Calculated properties

[r2SCAN] gamma′-TaCo3, Ta-site Ga, 1 in 8: DOS within ~0.4 eV of E_F = 0.909 states/eV per atom